Q: What does r2SCAN+rVV10//rev-vdW-DF2 give for H2 on Cp-precovered Mo(110) (1.7 Cp/nm²) (surface cell area 1.75 nm²) (remark: the same calculation in rev-vdW-DF2 missed its lab check on clean surfaces; it may split as it lands; the clean surface's cell may differ in width)?
A: The adsorption energy difference from the bare surface (positive if weaker) is 0.00 eV.

Q: What does PBE0-D3(BJ)//ωB97X-D3(BJ) give for the gas-phase dissociative electron attachment e⁻ + AlMePh → AlMe + Ph⁻ (remark: not checked against measurements)?
A: The thermochemical threshold at 0 K is 1.48 eV.

Q: What does BEEF-vdW on rescaled rev-vdW-DF2 geometries give for one copper atom incorporated on the zirconium sublattice of ZrSi2 at 4.3 Å below the silicon-terminated (021) face (axes c < a < b, Cu relaxes off the site) (remark: the same calculation in rev-vdW-DF2 missed its lab check on pure metals)?
A: The E_sub (Cu replacing Zr, solid Cu and Zr as references) is 4.14 eV and the energy of segregation from the corresponding site 4.6 Å deep to this site (negative if favorable) is 0.22 eV.

Task: estimate the harmonic transition-state theory on rev-vdW-DF2 result for Ta(NH3)F* → Ta(NH3)* + F* on the N-terminated ε-TaN(10-11) surface (remark: this method missed its lab check on barriers).
Answer: log10(k_f/s⁻¹) at 200 °C 1.8, log10(k_f/s⁻¹) at 300 °C 3.7, log10(k_f/s⁻¹) at 400 °C 5.0 and log10 of the reverse rate constant in s⁻¹ at 300 °C, per site at unit coverages 5.3

Task: estimate the PBEsol + Boltzmann transport result for hcp Ru(0001) roughened by 0.5 monolayer of its own atoms on random lattice sites and then with 7.9 O atoms per nm², deposited at random and annealed (averaged over 2 configurations, surface cell area 101 Å²) (remark: the same calculation in r2SCAN missed its lab check).
Answer: fraction of drift momentum lost in surface scattering, 1 - p (0 if specular) 0.848 and surface-scattering contribution to the resistivity–thickness product per surface, thick-film limit 6.10 μΩ cm nm

Task: estimate the r2SCAN+rVV10 result for wurtzite ZnO with Li on 4.17% of the cation sites and B on 4.17% of the cation sites (stress-free, one quasi-random Zn44Li2B2O48 cell).
Answer: average Born dynamical charge of O transverse to the c axis -2.05 e and mean transverse (Born) effective charge Z*_T of O for displacement and polarization along c -2.10 e

Q: What does LC-ωPBE-D3(BJ)/SMD//B3LYP-D4 with no outer waters give for the aqueous conversion of [Hf(C3H2O4)(OH)2(H2O)3] (distorted pentagonal bipyramidal, singlet, ligand bound by 2 carboxyl O) to [Hf(C3H3O4)(OH)3(H2O)2] (octahedral, singlet, ligand bound by 1 carboxyl O, protonated at carboxyl O) (balanced by liquid water; ligand, in any protonation state: malonate) (remark: not checked against measurements)?
A: The standard Gibbs energy change at 25 °C is 13.0 kJ mol⁻¹.

Task: estimate the LDA result for a 6-layer stack of InSe in AbbA BccB AbbA BccB AbbA BccB stacking (sites labeled bottom to top, uppercase for anions and lowercase for cations) (remark: not checked against measurements).
Answer: distance between neighboring atomic planes at the interface of layers 1 and 2 from the bottom 2.862 Å, distance between neighboring atomic planes at the interface of layers 2 and 3 from the bottom 2.863 Å, distance between neighboring atomic planes at the interface of layers 3 and 4 from the bottom 2.868 Å, distance between neighboring atomic planes at the interface of layers 4 and 5 from the bottom 2.863 Å and distance between neighboring atomic planes at the interface of layers 5 and 6 from the bottom 2.864 Å

Task: estimate the r2SCAN result for an In atom (bonded to 6 O; 3.54 Å from the defect) at an O vacancy holding one H (charge -1; as H on metal; the missing O was bonded to 3 In; nearest metals In at 2.1 Å, In at 2.4 Å, In at 2.5 Å, In at 3.2 Å and In at 3.6 Å) in amorphous In2O3 (remark: not checked against measurements; a learned potential made the glass; it may ionize in a larger cell; metals trap two of the electrons, and in HSE06 such forms are almost never as stable as charge +1; includes a lasting rearrangement of the glass; without the cell's charged background, about 0.2 eV higher per unit of positive charge; with the core hole its sign may differ).
Answer: In 1s binding energy shift in the initial-state approximation, relative to the In mean in the pristine film 0.17 eV and In 1s binding energy shift without final-state effects, relative to the same atom in the absence of the defect 0.01 eV

Task: estimate the PBEsol ΔSCF on r2SCAN+rVV10 geometries result for a surface Al atom (bonded to 3 O, and to O of the adsorbate; 0.3 Å above the adsorbate-free surface's top heavy atom; one of 3 alike) beside intact adsorbed Ti(OiPr)4 on clean α-Al2O3(0001) surface (0.73 nm⁻² coverage) (remark: its lab check passed, but had no case like this).
Answer: ΔE_B(Al 2p3/2) relative to the substrate line -0.20 eV

Q: What does PBE0-D3(BJ)//ωB97X-D3(BJ) give for the gas-phase dissociative ionization e⁻ + InCl2(OSiMe3) → InCl2⁺ + OSiMe3 + 2 e⁻ (remark: not checked against measurements)?
A: The thermochemical threshold at 0 K is 11.65 eV.

Task: estimate the r2SCAN on HSE06 geometries result for the V_B–H_i center in hexagonal boron nitride (at the measured lattice, charge 0, spin 1, about C2v symmetry, nucleus: N with 3 B at 1.44 to 1.45 Å, 2.36 Å from the atom with the most spin, mean of 2 alike, the lower in isotropic coupling's size of 2 such) (remark: in a test radical the isotropic part was over 25% off the all-electron value).
Answer: a_iso(¹⁴N) 7.24 MHz and dipolar hyperfine coupling T of ¹⁴N (A∥ = A_iso + 2T) 1.65 MHz

Task: estimate the r2SCAN with HSE06 band edges result for Zr on Si's site in diamond cubic Si in Fd-3m (remark: not converged with the cell's size; less sure for a partly filled d or f shell; a charge may not be stable).
Answer: (+1/+2) level relative to the valence band maximum 0.01 eV and (+1/+2) level's depth below the conduction band minimum 1.14 eV

Task: estimate the r2SCAN result for Cl_W substitutional defect at the coincidence-site interface of tetragonal-phase WSi2(110) and Ti-terminated TiN(111) (solute coverage 1 atom per 0.71 nm², 4:9 coincidence cell, 0.2° rotation, TiN strained 1.2% and 0.4%) (remark: this method missed its lab check; an idealized interface, with no sites tried inside the TiN; the conductor would break within itself first).
Answer: solute-induced change in the work of separation per solute atom in the Rice-Wang model, solute on the TiN side after fracture (negative = embrittling) -5.36 eV and ΔW_sep/A, solute on the TiN fracture surface -1.21 J/m²

Task: estimate the RPBE//rev-vdW-DF2 result for RhH(PF3)3(ads) → RhH(PF3)2(ads) + PF3(ads) on Rh(111) (remark: no saddle was found on the path).
Answer: activation energy along the proposed path, from the adsorbed reactant 0.02 eV

Task: estimate the optB88-vdW//rev-vdW-DF2 result for the loss of iodine from Al(N(CH3)2)2I* to form Al(N(CH3)2)2* and I* on aluminum-terminated Al3Ta(110) (remark: this method puts whole depositions too far uphill).
Answer: reaction energy relative to isolated adsorbed species, without coadsorbate interactions 0.52 eV